Task: estimate the HSE06 result for a (102)-oriented surface of Mg1 Na2 O8 P2 Sr1 (C2/c) (terminated by Na (out of Na2SrMgO2), with O, O, O, P, NaSrMgO2 (out of Na2SrMgO2) and P beneath, from the bulk band edges).
Answer: electron affinity -1.43 eV

Q: What does r2SCAN+rVV10 give for a (010)-oriented surface of Ag2 Se4 Si1 Sr1 (I222) (terminated by 2 Se, with SrAg2Si beneath, from the bulk band edges)?
A: The electron affinity is 4.13 eV.

Q: What does HSE06 give for the (100) surface of Ca4P2Te (I-42d) (ending in half a plane of Te over 2 Ca, from the bulk band edges)?
A: The electron affinity is 2.00 eV.

Task: estimate the r2SCAN result for a (100)-oriented surface of Ba1 O4 Sr3 (Pm-3m) (BaSrO2-terminated, with Sr2O2 beneath, from the bulk band edges).
Answer: electron affinity -0.16 eV

Q: What does HSE06 give for the (010) surface of ZnScInSe3 (Cmcm) (ending in half a plane of In over 2 Se, from the bulk band edges)?
A: The electron affinity is 2.79 eV.

Q: What does r2SCAN give for a (101)-oriented surface of chalcopyrite-type ZnSiP2 (terminated by half a plane of P, with Zn beneath, from the bulk band edges)?
A: The electron affinity is 3.64 eV.

Task: estimate the HSE06 result for a (001)-oriented surface of Ag1 As2 F12 (P-1) (F-terminated, with F and AsF beneath, from the bulk band edges) (remark: The electron affinity lies outside the usual range, so it may be wrong).
Answer: electron affinity 8.78 eV

Q: What does HSE06 give for a (10-10)-oriented surface of C6 Co1 Dy1 N6 (P63/mmc) (terminated by 2 N, with Dy beneath, from the bulk band edges) (remark: 4f levels left out)?
A: The electron affinity is 2.72 eV.